First-principles data

Formula & Space group & Case & Theory & Result \\
\hline
Li3Zn2Sn4 & P63/mmc & - & HSE06 with spin–orbit coupling & Seebeck coefficient α at room temperature without doping 6 uV/K \\
VCrCoIr & Pmmm & 193Ir Mössbauer spectrum & r²SCAN & Ir quadrupole splitting -1.44 mm/s; V$_{zz}$(Ir) -9.14 ×10²¹ V/m²; asymmetry parameter of the electric field gradient at Ir 0.38 \\
monoclinic NaPb$_{2}$IO$_{6}$ & #14 & - & r²SCAN & Na a-axis RMS displacement at 298 K 0.103 Å; √⟨u_b²⟩ of Na at 298 K 0.111 Å; u$_{rms}$ of Na along c at 298 K 0.109 Å; Pb a-axis RMS displacement at 298 K 0.117 Å; √⟨u_b²⟩ of Pb at 298 K 0.115 Å; u$_{rms}$ of Pb along c at 298 K 0.112 Å \\
tetragonal CaAl$_{2}$Te$_{4}$ & #125 & conduction electrons & r²SCAN with spin–orbit coupling & thermopower S with 1e+21 carriers/cm³ at 900 K -64 uV/K \\